DFT results

Q: What does HSE06 give for beta-vanadium oxyphosphate (No. 62)?
A: The calculated bandgap energy is 3.3 eV.

Task: estimate the r2SCAN+U result for manganese titanium oxide (MnTiO4) (No. 13).
Answer: enthalpy of formation -2.5 eV/atom

Task: estimate the r²SCAN result for intermetallic KPt2Sn (No. 59).
Answer: ρ_calc 9.28 g/cm3, cohesive energy (E_coh) 4.23 eV/atom and DOS at EF 0.351 per eV per atom

Task: estimate the r2SCAN+U result for Al2NiGeO6 (No. 146).
Answer: enthalpy of formation -2.5 eV/atom

Task: estimate the r²SCAN result for the (10-12) surface of nickel copper germanide (NiCuGe) (No. 194) (spin polarisation off).
Answer: specific surface energy 1.1 J/m^2

Task: estimate the r2SCAN+rVV10 result for the TaKSeS(0001) surface (No. 186) (remark: may be polar).
Answer: specific surface energy 0.6 J/m^2

Q: What does HSE06 give for cadmium beryllium sulfide (CdBeS2) (No. 122)?
A: The enthalpy of formation is -0.9 eV/atom.

Task: estimate the r²SCAN result for MgBe2P2O8 (No. 15).
Answer: bulk modulus K 82 GPa